Formula; Case; Functional; Remark; Si-N bond length (min) [Å]; Longest Si-N bond distance [Å]; Substrate–adsorbate bond distance d(Si–N) [Å]
amorphous Si3N4 with 4.3 NH2 and 4.3 NH per nm²; "surface Si atom (bonded to 3 N, and to N of the adsorbate; 1.3 Å below the adsorbate-free surface's top heavy atom) beside intact adsorbed ZrCp(NMe2)3, coverage 0.86 per nm²"; r2SCAN+rVV10; "one small patch, and a learned potential made the glass; the surface is metastable, as it has a lower form; partly dissociated, with a bond stretched by over 18%; a bond of the surface opens"; 1.71; 1.77; 1.81